Computed values

Compound & Symmetry & System & Method & Remark & Result \\
\hline
gas-phase reaction BiMe2(NMe2) → BiMe2 + NMe2 & - & - & a collision-limit estimate on ωB97M(2)//PBE0-D3(BJ) & not checked against measurements & log10 of an upper bound on the high-pressure rate constant in s⁻¹ at 200 °C -1.6; log10 of an upper bound on the high-pressure rate constant in s⁻¹ at 300 °C 2.0; log10 of an upper bound on the high-pressure rate constant in s⁻¹ at 400 °C 4.5 \\
amorphous InGaZnO4 cooled from the melt at 3 K/ps & - & O atom (bonded to 1 Ga and 2 Zn at 1.80 to 1.91 Å), quenched structure 2, no defects & HSE06 on r2SCAN geometries & such values missed their lab check; a learned potential made the glass & ¹⁷O C_Q 5.90 MHz \\
Pd5InSe & P4/mmm & r2SCAN structure & PBEsol + Boltzmann transport with a constant mean free path & the same calculation in r2SCAN missed its lab check & weak-field ordinary Hall coefficient at 295 K with the magnetic field along the a axis -3.30 ×10⁻¹⁰ m³/C; low-field ordinary RH (295 K, H ∥ c) -5.17 ×10⁻¹⁰ m³/C; orientationally averaged weak-field ordinary Hall coefficient at 295 K -3.92 ×10⁻¹⁰ m³/C \\
isolated neutral B–Na atom pair & - & state: lowest found, energy reference: free atoms & scalar-relativistic r2SCAN & not checked against measurements & interatomic potential energy U(r) at r = 0.05 Å 11363.5 eV; interatomic potential energy U(r) at r = 0.07 Å 7278.4 eV; interatomic potential energy U(r) at r = 0.1 Å 4359.4 eV; interatomic potential energy U(r) at r = 0.125 Å 3068.7 eV; interatomic potential energy U(r) at r = 0.15 Å 2256.6 eV; interatomic potential energy U(r) at r = 0.2 Å 1343.4 eV \\